At the HSE06 on r2SCAN+rVV10 geometries level, 4L GaSe (AbbA BccB CaaC BccB stacking) (stacking sequence read from the bottom up, capital letters denote anions) (remark: not checked against measurements) shows a valence band maximum relative to the vacuum above (at 0.08 of the way from Γ to M) of -5.725 eV, a share of the valence band maximum on layer 1 from the bottom of 13 %, a share of the valence band maximum on layer 2 from the bottom of 36 %, a share of the valence band maximum on layer 3 from the bottom of 37 %, a share of the valence band maximum on layer 4 from the bottom of 14 % and a conduction band minimum relative to the vacuum above (at Γ) of -3.603 eV.